Compound & Space group & Functional & Remark & Heat of formation [eV per atom] \\
\hline
Si13C & Imm2 & r2SCAN & - & 0.09 \\
BaBePH & P3m1 & PET-MAD-S 1.6 (machine-learned potential) & - & -0.81 \\
BaCuSe2 (barium copper selenide) & P4/nmm & r²SCAN+SOC & - & -1.31 \\
L12 NbIr3 & - & SCAN+rVV10 & doubtful: it includes the strain energy of another functional's geometry & -0.74 \\